DFT results

With Boltzmann equation in r²SCAN, we obtain for rhombohedral LaGdO2 (space group R-3m) (remark: without scattering by electrons or spins; metallic, and in good metals electrons carry most of the heat; the lattice part leaves out scattering by electrons, so may be too high) a ratio of the best direction's lattice thermal conductivity to the worst's at 300 K by the Boltzmann equation in r2SCAN of 1.49, a lattice thermal conductivity in its worst direction at 300 K by the Boltzmann equation in r2SCAN of 21.22 W/(m K), a mean lattice thermal conductivity at 300 K by the Boltzmann equation in r2SCAN of 28.19 W/(m K) and a mean lattice thermal conductivity in r2SCAN at 300 K in grains of 50 nm of 11.0 W/(m K).
With Boltzmann equation in r²SCAN, we obtain for PbSe2 (space group Fd-3m) (remark: without scattering by electrons) a ratio of the best direction's lattice thermal conductivity to the worst's at 300 K by the Boltzmann equation in r2SCAN of 1.00, a lattice thermal conductivity in its worst direction at 300 K by the Boltzmann equation in r2SCAN of 1.22 W/(m K) and a mean lattice thermal conductivity in r2SCAN at 300 K of 1.22 W/(m K).
Calculations on Mg2AlCr3S8 (space group R-3m) with Boltzmann equation in r²SCAN (remark: without scattering by spins) yield a ratio of the best direction's lattice thermal conductivity to the worst's at 300 K by the Boltzmann equation in r2SCAN of 1.11, a lattice thermal conductivity in its worst direction at 300 K by the Boltzmann equation in r2SCAN of 16.89 W/(m K) and a mean lattice thermal conductivity in r2SCAN at 300 K of 18.08 W/(m K).
With Boltzmann equation in r²SCAN, we obtain for rhombohedral CdIn4Sb4Se (space group R3m) (remark: without scattering by electrons) a ratio of the best direction's lattice thermal conductivity to the worst's at 300 K by the Boltzmann equation in r2SCAN of 1.09, a lattice thermal conductivity in r2SCAN at 300 K in the worst direction of 6.09 W/(m K) and a mean lattice thermal conductivity at 300 K by the Boltzmann equation in r2SCAN of 6.45 W/(m K).
Calculations on Sc3AsTe3 (space group P21/m) with Boltzmann equation in r²SCAN+rVV10 (remark: without scattering by electrons) yield a ratio of the best direction's lattice thermal conductivity to the worst's at 300 K by the Boltzmann equation in r2SCAN of 1.96, a lattice thermal conductivity in its worst direction at 300 K by the Boltzmann equation in r2SCAN of 3.29 W/(m K) and a mean lattice thermal conductivity in r2SCAN with dispersion forces at 300 K of 4.46 W/(m K).
Calculations on half-Heusler ScPtBi with Boltzmann equation in r²SCAN (remark: without scattering by electrons) yield a ratio of the best direction's lattice thermal conductivity to the worst's at 300 K by the Boltzmann equation in r2SCAN of 1.00, a lattice thermal conductivity in its worst direction at 300 K by the Boltzmann equation in r2SCAN of 12.04 W/(m K) and a mean lattice thermal conductivity at 300 K by the Boltzmann equation in r2SCAN of 12.04 W/(m K).
Calculations on rhombohedral Sc3CrO6 (space group R-3) with Boltzmann equation in r²SCAN (remark: without scattering by spins) yield a ratio of the best direction's lattice thermal conductivity to the worst's at 300 K by the Boltzmann equation in r2SCAN of 1.13, a lattice thermal conductivity in its worst direction at 300 K by the Boltzmann equation in r2SCAN of 17.34 W/(m K), a mean lattice thermal conductivity at 300 K by the Boltzmann equation in r2SCAN of 18.79 W/(m K) and a mean lattice thermal conductivity in r2SCAN at 300 K in grains of 20 nm of 6.11 W/(m K).
Calculations on stannite Cu2HgGeTe4 (space group I-42m) with Boltzmann equation in r²SCAN+rVV10 (remark: without scattering by electrons) yield a ratio of the best direction's lattice thermal conductivity to the worst's at 300 K by the Boltzmann equation in r2SCAN of 1.30, a lattice thermal conductivity in its worst direction at 300 K by the Boltzmann equation in r2SCAN of 2.23 W/(m K) and a mean lattice thermal conductivity in r2SCAN with dispersion forces at 300 K of 2.67 W/(m K).